HSE06 gives neutral O in an interstitial position (Oᵢ) in Sr₂Cu in C2/m, No. 12 (36 atoms per supercell) a density of states within about 0.4 eV of the Fermi energy of 0.623 states/eV per atom. HSE06 predicts that a neutral In-on-Rh antisite in RhIn6 in P4/mmm (28-atom cell) has a density of states within about 0.4 eV of the Fermi energy of 0.418 states/eV per atom. HSE06 gives BaYZn2Ge2 in P63/mmc a density of states within about 0.4 eV of the Fermi energy of 0.447 states/eV per atom. HSE12s predicts that Zn at the Au position (Zn_Au) (next to 4 Au, 6 Pd and 2 Sc) in Sc₂Pd₅Au₅ in C2/m, No. 12 (1 of 15 replaced) has a density of states within about 0.4 eV of the Fermi energy of 0.250 states/eV per atom.